| Crystal | Symmetry | Method | Formation energy [eV/atom] | measured |
|---|---|---|---|---|
| monoclinic AcBiAs2 | No. 6 | r²SCAN+rVV10 | -0.86 | - |
| tetragonal Zr2MnFe | No. 123 | r²SCAN | 0.00 | - |
| hexagonal LaAg3(CN)6·3H2O | No. 193 | r²SCAN+rVV10 | -0.36 | - |
| sanguite (potassium copper trichloride) | - | r²SCAN+rVV10 | -1.40 | formation enthalpy = -1.38 eV/atom (single crystal, 298.15 K) |
| tetragonal LaPd4Ag2 | No. 139 | r²SCAN | -0.46 | - |
| rhombohedral KCa2AtO6 | No. 146 | r²SCAN | -1.77 | - |
| triclinic C13H18BrNO2 | No. 2 | r²SCAN+rVV10 | -0.22 | - |
| orthorhombic Ag2TiGeO5 | No. 36 | r²SCAN | -1.69 | - |
| GdAsO3 | P21/c | r²SCAN | -2.55 | - |
| BeN6O14 | Fdd2 | r²SCAN+rVV10 | -0.46 | - |
| Sr2BiAmO6 | P21/c | r²SCAN | -2.54 | - |
| tetragonal Pt4CuZn3 | No. 139 | r²SCAN | -0.53 | - |